With PBE+rVV10L, we obtain for rock salt lanthanum phosphide (Fm-3m, cubic) (remark: doubtful) a density of states within about 0.2 eV of the Fermi level of 0.096 states/eV per atom.

Calculations on alpha-Sn (Fd-3m) (+2.4% biaxial strain in the (111) plane) with WC+SOC yield a density of states within about 0.2 eV of the Fermi level of 0.100 states/eV per atom.